Simulation summary

- Cs2S2O5 (space group No. 15), gap: G0W0: the Bethe-Salpeter equation (on r2SCAN's bands, from G0W0's gap) calculated first bright exciton energy (based on the G0W0 gap) 5.62 eV
- zinc antimonate (space group No. 162): hybrid DFT (HSE06) magnetic moment 0.00 Bohr magnetons per atom
- FeB-type YPt: phonons alone in PBEsol, at 300 K electronic mean free path ℓ at T = 300 K 8.3 nm
- CsAuBr2Cl (space group No. 139): r2SCAN+rVV10 magnetic moment 0.00 Bohr magnetons per atom
- η-Nb3Cr3C: DFT (r2SCAN) formation energy per atom -0.11 eV per atom
- Ti7C (space group No. 156): DFT (PBEsol) room-temperature resistivity 73.0 μΩ·cm
- LaAgBi2 (space group No. 129): DFT (r2SCAN) signed distance to the hull of all other phases (positive above) -25 meV atom⁻¹, total DOS at the Fermi energy 0.37 per eV per atom
- Rb2UHfO6 (space group No. 123): DFT (r2SCAN) (remark: without LO-TO splitting) ω_max(Γ) 771 1/cm
- CuI3 (space group No. 8): r2SCAN+rVV10 formation energy per atom -0.06 eV per atom
- rhombohedral CsGeBr3 (space group R3m): r2SCAN+rVV10 D_calc 4.26 g/cc, signed distance to the hull of all other phases (positive above) -28 meV atom⁻¹, E_coh 3.10 eV per atom
- AgTaS2 (space group No. 194): DFT (r2SCAN) formation energy per atom -0.90 eV per atom
- W4B4C3 (space group P63/mmc): DFT (r2SCAN) atomic volume 9.4 Å^3/atom